1. C15 LuFe2 (Fd-3m), (111) surface, ending in half a plane of Fe over Lu: DFT-r2SCAN direction-averaged surface stress (tensile positive) 2.2 N/m
2. BaHfSi3O9 (P-6c2), nitrogen incorporated on the oxygen sublattice, site 6k at 0.42 0.28 0.25: r2SCAN with HSE06 band edges (remark: further charges may be stable) ZPL energy for electron capture by the 0 charge state 3.90 eV, Franck-Condon shift dFC for capture of an electron by a center of charge 0 1.40 eV, mean phonon energy ħω for electron capture at q = 0 85 meV, classical energy barrier to non-radiative electron capture by the defect in charge state 0 1.11 eV, emission maximum assuming radiative electron capture by a center of charge 0 2.50 eV, full width at half maximum of the emission band at 300 K for electron capture at charge 0 0.84 eV
3. Sr2RhO4 (I41/acd), (101) surface, ending in O over SrO and Rh: DFT-r2SCAN direction-averaged surface stress (tensile positive) 0.6 N/m
4. Zn2Ge2AsP3 (C2), germanium vacancy, in the growth that favours it most: r2SCAN with HSE06 band edges (remark: further charges may be stable) defect formation energy with EF halfway between the VBM and CBM 1.64 eV